Computed values

[r2SCAN on HSE06 geometries] BN [F-43m], (Si_B–O_N) defect complex, charge state +1, total spin 1/2, point group approx. Cs (remark: this charge is never the stable one): combined contribution of all boron atoms to the net spin magnetisation = 0.56 electrons, combined contribution of all nitrogen atoms to the net spin magnetisation = 0.15 electrons, combined contribution of all oxygen atoms to the net spin magnetisation = 0.12 electrons, combined contribution of all silicon atoms to the net spin magnetisation = 0.16 electrons